DFT results

PBEsol predicts that ordered Cd₀.₂Zn₀.₈S₀.₆Se₀.₄ [#119] has a Debye temperature from elastic constants of 286.2 K.

PET-OMAD-S (machine-learned potential) predicts that ordered In₀.₇₅Al₀.₂₅P₀.₅Sb₀.₅ [#38] has a Debye temperature from elastic constants of 240.0 K.

PBEsol gives Hf2 Pd1 Si2 [#12] a Debye temperature from elastic constants of 372.7 K.

PBEsol predicts that Fe3Ga2Si4 [Cmcm] has a Debye temperature from elastic constants of 592.0 K.

r2SCAN predicts that F6 Sr1 Ti1 [#166] has a Debye temperature from elastic constants of 346.1 K.

PBEsol gives Cu1 Sc2 [#139] a Debye temperature from elastic constants of 349.6 K.

MACE-MPA-0 (machine-learned potential) predicts that AgAuIn4 [Ama2] has a Debye temperature from elastic constants of 106.0 K.

r2SCAN predicts that LaRuSi2 [Cmcm] has a Debye temperature from elastic constants of 415.1 K.

MEAM (force field) gives C1 Si13 [#44] a Debye temperature from elastic constants of 650.3 K.

r2SCAN predicts that Ga5 Ru4 Zn1 [#123] (remark: doubtful) has a Debye temperature from elastic constants of 391.2 K.

PBEsol predicts that Ag2 Ba1 [#191] has a Debye temperature from elastic constants of 170.2 K.

r2SCAN predicts that ordered KAl₀.₅In₀.₅Sb [#8] has a Debye temperature from elastic constants of 165.2 K.

r2SCAN predicts that In5 La4 Te13 [#55] has a Debye temperature from elastic constants of 183.3 K.

LDA gives NbSe2 [Pa-3] a Debye temperature from elastic constants of 261.6 K. Experiment gives NbSe2 (P63/mmc) a Debye temperature of 210 K.

rev-vdW-DF2 gives Li [#139] a Debye temperature from elastic constants of 391.6 K. In experiments on Li (phase not stated), the Debye temperature is 344 K (low temperature limit).

HSE06 gives Ni1 Pt2 Ta1 [#59] a Debye temperature from elastic constants of 320.9 K.

PBEsol predicts that ordered Sc₀.₂₅Ga₀.₅Al₀.₂₅N [#82] has a Debye temperature from elastic constants of 582.0 K.

PBEsol gives Ir2Rh4Al3Sn3 [Pmmm] a Debye temperature from elastic constants of 240.8 K.

BEEF-vdW predicts that Hf1 In3 Sc3 Se8 [#166] has a Debye temperature from elastic constants of 225.0 K.

PBEsol gives Hg1 Rb2 Se4 Sn1 [#121] (with the lattice vectors of K₂HgSnSe₄) a Debye temperature from elastic constants of 170.7 K.

PBEsol predicts that Cu1 Rb1 S2 Zn1 [#67] has a Debye temperature from elastic constants of 199.3 K.

PBEsol gives Cs2 O3 W1 [#190] a Debye temperature from elastic constants of 129.8 K.

PBEsol predicts that Sc4AsS4 [C2/m] has a Debye temperature from elastic constants of 456.4 K.

PBEsol predicts that Ba1 Cd1 Zn2 [#160] has a Debye temperature from elastic constants of 187.9 K.

rev-vdW-DF2 predicts that Pt1 Si2 [#58] has a Debye temperature from elastic constants of 383.3 K.

r2SCAN gives Pt3 V1 [#221] a Debye temperature from elastic constants of 346.7 K.

LDA predicts that Bi1 S1 Sc2 [#166] has a Debye temperature from elastic constants of 314.8 K.

PBEsol predicts that ordered SrMg₀.₅Hg₁.₅ [#8] has a Debye temperature from elastic constants of 133.3 K.

r2SCAN predicts that In3 Nb5 [#65] has a Debye temperature from elastic constants of 328.0 K.

optB88-vdW predicts that Cd1 Cs2 Pb1 [#63] has a Debye temperature from elastic constants of 96.16 K.

PBEsol predicts that Mg2 O6 Sc1 Ta1 [#146] has a Debye temperature from elastic constants of 593.8 K.

PET-OMat-S (machine-learned potential) gives Al2 Ga3 N3 P2 [#8] a Debye temperature from elastic constants of 577.3 K.